Calculated properties

intermetallic CuAuAg7 (P312) by r²SCAN+D4 (remark: doubtful: it includes the strain energy of another functional's geometry) -> formation enthalpy 0.01 eV per atom
Cd3HgS2Se2 (R3m) by DFT-PBEsol -> modulus of rigidity (Hill average) 16.04 GPa, Hill Young's modulus E_H 43.93 GPa, single-crystal elastic constant C11 83.01 GPa, single-crystal elastic constant C12 44.92 GPa, single-crystal elastic constant C13 39.87 GPa